1. regular C-C bond with added 2 H near the interface of SiO2 on the polar faces of 4H-SiC (model 4), at a depth of 1.1 Å in 4H-SiC, measured from interface 1 between its Si face (0001) and SiO2: DFT-r2SCAN (remark: one site in one model; shallow levels aren't counted; the defect moves or rebonds away from this site) stable charge across the gap of 4H-SiC 0.00 e